When sulfur-site antimony (site 1 of 4) in Nb$_{2}$MoVS$_{8}$ (#187) (Sb doping level: 3.12%) is calculated with rVV10, the density of electronic states g(E) within roughly 0.4 eV on either side of the Fermi level is 0.474 states/eV per atom, the electron spin polarization in an energy window around E$_{F}$ is -10.42 %, the cell spin magnetic moment is 4.109 μ_B and the largest atomic spin magnetic moment is 0.857 μ_B.

We ran BEEF-vdW on Cu$_{3}$SbTe$_{4}$ (#31) and found that its density of electronic states g(E) within roughly 0.4 eV on either side of the Fermi level is 0.422 states/eV per atom.